{"compound": "Ti2V11", "space_group": "R-3m", "system": "neutral V vacancy (16-fold site), 52-atom cell", "method": "DFT-HSE06", "density of states within about 0.4 eV of the Fermi energy [states/eV per atom]": 0.873}
{"compound": "Cr3WMo2C6", "space_group": "P3m1", "system": "Mn substituting for Cr (site 2 of 3), 16.7% Mn", "method": "TM", "density of states within about 0.4 eV of the Fermi energy [states/eV per atom]": 0.342}
{"compound": "Ag3CuZn12", "space_group": "#123", "method": "DFT-r2SCAN", "density of states within about 0.4 eV of the Fermi energy [states/eV per atom]": 0.262}
{"compound": "Al3Co2Ni", "space_group": "#123", "system": "neutral Va_{Al} defect (next to 4 Co and 4 Ni), 24-atom simulation cell", "method": "vdW-DF-cx", "density of states within about 0.4 eV of the Fermi energy [states/eV per atom]": 0.498}
{"compound": "perovskite-type BLaRh3", "system": "Al_{B} defect, 25% Al doping", "method": "DFT (LDA)", "density of states within about 0.4 eV of the Fermi energy [states/eV per atom]": 0.636}
{"compound": "Sb2SnZr5", "space_group": "#15", "system": "neutral Va_{Zr} defect (site 1 of 3), 32-atom simulation cell", "method": "HISS", "density of states within about 0.4 eV of the Fermi energy [states/eV per atom]": 0.500}
{"compound": "NbW5Mo2", "space_group": "I4/mmm", "method": "DFT (LDA)", "density of states within about 0.4 eV of the Fermi energy [states/eV per atom]": 0.467}
{"compound": "Te6TiZr2", "system": "2D slab", "method": "DFT-HSE06", "remark": "doubtful", "density of states within about 0.4 eV of the Fermi energy [states/eV per atom]": 0.202}